When BaCaF$_{2}$ (R$\bar{3}$m) is calculated with PET-MAD-S 1.6 (machine-learned potential), the ΔH$_{f}$ is -3.12 eV atom⁻¹.